Simulation summary

At the optB88-vdW//rev-vdW-DF2 level, the reaction WOF4* + Si* → WOF3* + SiF* on Si-terminated tetragonal WSi2(112) precovered with 12.9 O per nm² (1.24 nm² cell) (remark: the same calculation in rev-vdW-DF2 missed its lab check on clean surfaces' barriers; the surface itself rearranges; it may split as it lands; the layer rearranges into a higher form than its reference, and a lower one may exist; the barrier may be too high, as the path starts above the reactants' lowest state; may include a further rebuilding of the surface) shows an activation energy relative to the separately adsorbed reactants of 2.98 eV.

At the r2SCAN+rVV10//rev-vdW-DF2 level, the reaction Al(CH3)2Cl2* + ZrCl3* → Zr(CH3)Cl3* + Al(CH3)Cl2* on Al-terminated D023-ZrAl3(110) (remark: the same calculation in rev-vdW-DF2 missed its lab check; the saddle is only one stage's, and another may be higher; DFT didn't follow the whole path) shows an activation energy relative to the separately adsorbed reactants of 0.63 eV.

According to optB88-vdW//rev-vdW-DF2, the reaction Ru(Me-amd)2(CO)2* + H* → Ru(Me-amd)(CO)2* + HMe-amd* on Ru(0001) precovered with 10.1 H per nm² (1.59 nm² cell, HMe-amd: N,N'-dimethylacetamidine, Me-amd: N,N'-dimethylacetamidinate) (remark: the same calculation in rev-vdW-DF2 missed its lab check on clean surfaces' barriers; the search may have missed a lower arrangement of the layer; the barrier may be too low, as DFT didn't follow the whole path) has an activation energy relative to the separately adsorbed reactants of 1.38 eV.

According to r2SCAN+rVV10//rev-vdW-DF2, the reaction Zr(MeCp)2* + H* → Zr(MeCp)* + MeCpH* on Si-terminated ZrSi2(021) (axes c < a < b) (MeCpH: 1-methylcyclopentadiene) (remark: the same calculation in rev-vdW-DF2 missed its lab check; the saddle is only one stage's, and another may be higher; DFT didn't follow the whole path) has an activation energy relative to the separately adsorbed reactants of 2.30 eV.

According to RPBE//rev-vdW-DF2, the bimolecular surface reaction of Zn(C2H5)2 and WCl6 adsorbates to Zn(C2H5)2Cl and WCl5 adsorbates on the (110) face of tungsten (remark: only an estimate, as no saddle converged) has an activation energy relative to the separately adsorbed reactants of 0.84 eV.

At the rev-vdW-DF2 level, the reaction Ni(tmeda)Cl2* + Al(CH3)3* → Ni(tmeda)Cl* + Al(CH3)3Cl* on Al-terminated NiAl(100) (tmeda: tetramethylethylenediamine) (remark: this method missed its lab check; the barrier may be far too high, as the path may not begin at the reactant's lowest pose; only an estimate, as no saddle converged) shows an activation energy relative to the separately adsorbed reactants of 0.32 eV.

At the RPBE//rev-vdW-DF2 level, the reaction MoOCl4* + SiI3* → MoOCl3* + SiClI3* on Mo/Si-terminated tetragonal MoSi2(110) (remark: close to its periodic image, so may depend on the cell's size) shows an activation energy relative to the separately adsorbed reactants of 1.29 eV.

At the r2SCAN+rVV10//rev-vdW-DF2 level, the reaction Ta(CH3)3Cl2* + H* → Ta(CH3)3Cl* + HCl* on Si-terminated TaSi2(10-12) precovered with 13.8 H per nm² (1.53 nm² cell) (remark: the same calculation in rev-vdW-DF2 missed its lab check on clean surfaces' barriers; the surface itself rearranges; the layer rearranges into a higher form than its reference, and a lower one may exist) shows an activation energy relative to the separately adsorbed reactants of 2.22 eV.

At the rev-vdW-DF2 level, the reaction Ir(CH2CHCH2)3* + O* → Ir(CH2CHCH2)2(CH2CHCH)* + OH* on Ir(111) precovered with 5.0 O per nm² (1.61 nm² cell) (remark: this method missed its lab check on clean surfaces' barriers; the barrier may be too high, as the path starts above the reactants' lowest state) shows an activation energy relative to the separately adsorbed reactants of 1.19 eV.

At the rev-vdW-DF2 level, the reaction Mo(C6H6)2* + O* → Mo(cyclo[CCHCHCHCHCH])(C6H6)* + OH* on Mo(110) precovered with 9.1 O per nm² (1.75 nm² cell) (remark: this method missed its lab check on clean surfaces' barriers; the barrier may be far too high, as the path may not begin at the reactant's lowest pose) shows an activation energy relative to the separately adsorbed reactants of 1.56 eV.

At the r2SCAN+rVV10//rev-vdW-DF2 level, the reaction CoH(PF3)4* + H* → Co(PF3)4* + H2* on the Co/Si-terminated CoSi2(110) surface (remark: the same calculation in rev-vdW-DF2 missed its lab check) shows an activation energy relative to the separately adsorbed reactants of 0.90 eV.

According to rev-vdW-DF2, the surface reaction SiN(CH3)2* + H* → HN(CH3)2* + Si* at the Si-terminated HfSi(210) facet (axis convention b < c < a) (remark: this method missed its lab check) has an activation energy relative to the separately adsorbed reactants of 1.56 eV.

According to r2SCAN+rVV10//rev-vdW-DF2, the reaction TiCl4* + H* → TiCl3* + HCl* on Al-terminated γ-TiAl(110) precovered with 8.8 H per nm² (1.37 nm² cell) (remark: the same calculation in rev-vdW-DF2 missed its lab check on clean surfaces' barriers; the energy of spin polarization is rev-vdW-DF2's; the barrier may be too high, as the path starts above the reactants' lowest state; the layer rearranges into a higher form than its reference, and a lower one may exist; only an estimate, as no saddle converged; the slab's lower magnetic state isn't used) has an activation energy relative to the separately adsorbed reactants of 2.78 eV.

At the optB88-vdW//rev-vdW-DF2 level, H2* + Cl* → HCl* + H* on Al/Sc-terminated Al3Sc(111) with a Cl precoverage of 8.6 per nm² (1.16 nm² cell) (remark: the same calculation in rev-vdW-DF2 missed its lab check on clean surfaces' barriers) shows an activation energy relative to the separately adsorbed reactants of 1.40 eV and an Ea,rev (from separately adsorbed products) of 0.52 eV.

At the rev-vdW-DF2 level, the reaction Co(tmeda)Cl* + Al(CH3)3Cl* → Co(tmeda)(CH3)Cl* + Al(CH3)2Cl* on Co(0001) (tmeda: tetramethylethylenediamine) (remark: this method missed its lab check; a pose with a barely broken bond is lower; a bond is so stretched that an adsorbate may be little more than its pieces; the barrier may be far too high, as the path may not begin at the reactant's lowest pose; the path's real top is probably higher; only an estimate, as no saddle converged; a reactant or product has no intact minimum) shows an activation energy relative to the separately adsorbed reactants of 1.08 eV.

According to RPBE//rev-vdW-DF2, the surface step Al(C2H5)3I* + Cu* → Al(C2H5)2I* + Cu(C2H5)* on the Al/Cu-terminated (001) surface of η2-CuAl, indexed with axes b < c < a (remark: the path's real top is probably higher; only an estimate, as no saddle converged) has an activation energy relative to the separately adsorbed reactants of 0.77 eV.

At the rev-vdW-DF2 level, the reaction Hf(CH3)(NH2)Cp2* + H* → Hf(NH2)Cp2* + CH4* on Hf/N-terminated HfN(100) (remark: this method missed its lab check) shows an activation energy relative to the separately adsorbed reactants of 1.82 eV.

At the r2SCAN+rVV10//rev-vdW-DF2 level, the elementary step cyclo[C(CH)CHCHCHCH]* + O* -> cyclo[C(C)CHCHCHCH]* + OH* on the Rh(100) surface (remark: the same calculation in rev-vdW-DF2 missed its lab check) shows an activation energy relative to the separately adsorbed reactants of 1.15 eV.

According to RPBE//rev-vdW-DF2, the reaction Ti(CH3CH(CH3)O)2* + H* → Ti(CH3CH(CH3)O)* + CH3CH(CH3)OH* on Si/Ti-terminated Ti5Si3(0001) (remark: the program warned about an electronic state) has an activation energy relative to the separately adsorbed reactants of 3.00 eV.

At the RPBE//rev-vdW-DF2 level, the reaction Al(CH3CH(CH2)CH3)3Cl* + Ni(tmeda)Cl* → Ni(CH3CH(CH2)CH3)(tmeda)Cl* + Al(CH3CH(CH2)CH3)2Cl* on Al-terminated Ni2Al3(10-11) (tmeda: tetramethylethylenediamine) (remark: only an estimate, as no saddle converged; further bonds break past the saddle) shows an activation energy relative to the separately adsorbed reactants of 2.94 eV.

According to r2SCAN+rVV10//rev-vdW-DF2, the surface reaction Si2H6(ads) + I(ads) → SiH3SiH2(ads) + HI(ads) on Si-terminated TiSi(210) (lattice parameters b < c < a) (remark: the same calculation in rev-vdW-DF2 missed its lab check; an adsorbate has partly split; only an estimate, as no saddle converged) has an activation energy relative to the separately adsorbed reactants of 1.38 eV.

According to rev-vdW-DF2, the surface reaction Al(CH3CH(CH2)CH3)3(ads) + RuCl4(ads) → Al(CH3CH(CH2)CH3)3Cl(ads) + RuCl3(ads) on Al-terminated RuAl(100) (remark: this method missed its lab check; a lower minimum lies just before the saddle; further bonds break past the saddle) has an activation energy relative to the separately adsorbed reactants of 0.44 eV.

At the optB88-vdW//rev-vdW-DF2 level, Si2H6* + Cl* → SiH3SiH2* + HCl* on NiSi(010) (axes b < a < c) with mixed Ni/Si termination (remark: the same calculation in rev-vdW-DF2 missed its lab check; an adsorbate has partly split; the barrier may be far too high, as the path may not begin at the reactant's lowest pose) shows an activation energy relative to the separately adsorbed reactants of 1.32 eV.

At the r2SCAN+rVV10//rev-vdW-DF2 level, the reaction Ni(CH2CHCH2)(Cp)* + H* → Ni(Cp)* + CH3CHCH2* on Ni-terminated δ-Ni2Si(100) (axes b < a < c) precovered with 7.6 H per nm² (1.05 nm² cell) (remark: the same calculation in rev-vdW-DF2 missed its lab check on clean surfaces' barriers; the layer rearranges into a higher form than its reference, and a lower one may exist; an adsorbate's ring lies on the surface, and has nearly left its metal; the barrier may be too low, as DFT didn't follow the whole path; DFT didn't follow the whole path) shows an activation energy relative to the separately adsorbed reactants of 0.87 eV.

According to RPBE//rev-vdW-DF2, the surface step Si2H6* + Cl* → SiH3SiH2* + HCl* on the Co/Si-terminated CoSi(100) surface at a preadsorbed Cl coverage of 8.5 nm⁻² (1.17 nm² cell) (remark: the surface itself rearranges; it may split as it lands; the layer rearranges into a higher form than its reference, and a lower one may exist) has an activation energy relative to the separately adsorbed reactants of 2.62 eV.

According to rev-vdW-DF2, the reaction CH2C(O)CHCHCHC* + O* → CH2C(O)CCHCHC* + OH* on the Pt(111) surface (remark: this method missed its lab check) has an activation energy relative to the separately adsorbed reactants of 1.17 eV.

At the RPBE//rev-vdW-DF2 level, the reaction Sc(acac)3* + H* → Sc(acac)2* + Hacac* on Sc/Si-terminated ScSi(010) (axes c < a < b) (Hacac: acetylacetone (enol), acac: acetylacetonate) shows an activation energy relative to the separately adsorbed reactants of 2.80 eV.

At the r2SCAN+rVV10//rev-vdW-DF2 level, the surface step Al(C2H5)2* + CuCl* → Al(C2H5)2Cl* + Cu* on the Al/Cu-terminated (101) surface of θ-CuAl2 (remark: the same calculation in rev-vdW-DF2 missed its lab check; the saddle is only one stage's, and another may be higher; DFT didn't follow the whole path) shows an activation energy relative to the separately adsorbed reactants of 0.01 eV.